When a surface Ge atom (bonded to H and 2 Ge, and to Zn of the adsorbate; 0.2 Å above the adsorbate-free surface's top heavy atom) beside reacted ZnEt2 (split into C2H5Zn (on Ge) and C2H5 (on Si)) on Si0.5Ge0.5(100)-(2×1), with one H on each dimer atom (coverage 0.82 per nm²) is calculated with r2SCAN ΔSCF on r2SCAN+rVV10 geometries (remark: its lab check passed, but had no case like this; one random arrangement of the alloy; a 3p hole stands in for the 3d one; other products may be lower), the Ge 3d5/2 core-electron binding energy (CEBE) from the adsorbate-free substrate's vacuum level on a scale anchored to one measured line is 33.61 eV, the Ge 3d5/2 relative binding energy (substrate line set to zero) is -0.02 eV, the initial-state component of the Ge 3d5/2 binding energy shift with respect to the substrate line is -0.21 eV and the core-hole screening contribution to the Ge 3d5/2 BE shift relative to the substrate signal is 0.19 eV.